[r²SCAN] Prussian blue analogue CsMnCr(CN)6: C 2p PDOS per atom integrated over occupied states = 2.5, centroid of the occupied C 2p PDOS (E_VBM = 0) = -4.36 eV, N 2p PDOS per atom integrated over occupied states = 3.7, centroid of the occupied N 2p PDOS (E_VBM = 0) = -4.52 eV
[r²SCAN] Sr2AgAu3Ge4 (P-4m2, no. 115): Ge 4p PDOS per atom integrated over occupied states = 3.2, normalized first moment of the occupied Ge 4p projected density of states about E_F = -3.01 eV
[r²SCAN] Hf3RhO (Cmcm, no. 63): Hf 5d PDOS per atom integrated over occupied states = 2.8, normalized first moment of the occupied Hf 5d projected density of states about E_F = -2.52 eV, Rh 4d PDOS per atom integrated over occupied states = 8.2, normalized first moment of the occupied Rh 4d projected density of states about E_F = -3.41 eV, O 2p PDOS per atom integrated over occupied states = 4.8, normalized first moment of the occupied O 2p projected density of states about E_F = -7.49 eV
[r²SCAN] Zr3Co2NiAl3 (P-62m, no. 189): Al 3p PDOS per atom integrated over occupied states = 2.4, normalized first moment of the occupied Al 3p projected density of states about E_F = -2.85 eV
[r²SCAN] Ac3Ga6O14 (P321, no. 150): Ga 4s PDOS per atom integrated over occupied states = 0.5, normalized first moment of the occupied Ga 4s projected density of states about E_F = -5.06 eV, Ga 4p PDOS per atom integrated over occupied states = 0.8, normalized first moment of the occupied Ga 4p projected density of states about E_F = -2.92 eV, Ac 6d PDOS per atom integrated over occupied states = 1.0, normalized first moment of the occupied Ac 6d projected density of states about E_F = -2.27 eV
[r²SCAN] GaHf4S8 (R-3m, no. 166): Ga 4s PDOS per atom integrated over occupied states = 1.9, normalized first moment of the occupied Ga 4s projected density of states about E_F = -4.55 eV, Ga 4p PDOS per atom integrated over occupied states = 1.0, Hf 5d PDOS per atom integrated over occupied states = 2.7, S 3p PDOS per atom integrated over occupied states = 4.6, normalized first moment of the occupied S 3p projected density of states about E_F = -4.20 eV
[r2SCAN+rVV10] C10H9NO2Se (P-1, no. 2): C 2p PDOS per atom integrated over occupied states = 2.7, centroid of the occupied C 2p PDOS (E_VBM = 0) = -5.18 eV, H 1s PDOS per atom integrated over occupied states = 0.7, centroid of the occupied H 1s PDOS (E_VBM = 0) = -5.61 eV, O 2p PDOS per atom integrated over occupied states = 4.6, centroid of the occupied O 2p PDOS (E_VBM = 0) = -3.81 eV
[r²SCAN] Zr5CdPb3 (P63/mcm): Pb 6p PDOS per atom integrated over occupied states = 3.0, normalized first moment of the occupied Pb 6p projected density of states about E_F = -2.54 eV